Computed values

RaSb2O6 in P-31m, no. 162, point defect Ge(Sb), 1 of 12 replaced; r2SCAN; lattice parameter along the a axis 5.322 Å; c-axis lattice parameter 5.966 Å; average nearest-neighbor distance at the 6-coordinate dopant site 1.904 Å; lattice volume change on a per-atom basis -1.044 %